C$_{3}$H$_{9}$IN$_{6}$O (space group P-1, no. 2) was studied in r2SCAN+rVV10, where its mean Bader basin volume (C) equals 4.5 Å³, its mean Bader basin volume (H) equals 3.0 Å³, its mean Bader basin volume (O) equals 20.5 Å³, its mean Bader basin volume (N) equals 15.6 Å³ and its mean Bader basin volume (I) equals 53.6 Å³. Within r2SCAN, Sc$_{7}$Si$_{2}$Te$_{2}$ (space group Imm2, no. 44) is found to have a plasma frequency of 1.25 eV, a rms Fermi velocity of 1.55 ×10⁵ m/s, a resistivity times mean free path of 54.9 ×10⁻¹⁶ Ω m², a lowest plasma frequency of 1.00 eV, a highest plasma frequency of 1.46 eV and a resistivity times mean free path along best axis of 45.4 ×10⁻¹⁶ Ω m². GaYTeO$_{6}$ (space group P-31c, no. 163) was studied in r2SCAN, where its mean Bader charge (Y) equals 2.36 e, its mean Bader charge (Ga) equals 2.02 e, its mean Bader charge (Te) equals 3.46 e and its mean Bader charge (O) equals -1.31 e. C10H9Mo2N3O8 (space group P-1) was studied in r2SCAN+rVV10 shifted to the HSE06 gap, where its onset of direct absorption at 1 per μm equals 3.66 eV, its calculated onset above band gap equals 0.15 eV, its onset of direct absorption at 10 per μm equals 3.92 eV, its direct absorption at 589 nm equals 0.00 per μm and its efficiency of an ideal solar cell 0.5 μm thick by direct absorption equals 0.6 %. Ga$_{5}$O$_{8}$H (space group P6$_{3}$mc, no. 186) was studied in r2SCAN, where its mean Bader basin volume (Ga) equals 7.3 Å³, its mean Bader basin volume (O) equals 11.9 Å³ and its mean Bader basin volume (H) equals 1.6 Å³. Within r2SCAN, TiTmGe (space group P4/nmm, no. 129) is found to have a resistivity times mean free path along worst axis of 69.5 ×10⁻¹⁶ Ω m² and a spin polarisation of current of -10 %. Ag$_{2}$NiMg$_{8}$ (space group C2/m, no. 12) was studied in r2SCAN, where its unscreened plasma energy of free electrons equals 6.00 eV, its least unscreened plasma energy over polarisations equals 5.26 eV, its lowest plasmon equals 10.40 eV, its plasmonic quality −ε1/ε2 at 633 nm equals 0.91, its sunlight absorbed by an opaque piece equals 22 % and its daylight through a 10 nm film equals 20 %. SnRb$_{2}$Br$_{3}$Cl (space group Immm, no. 71) was studied in HSE06, where its calculated band gap equals 1.58 eV.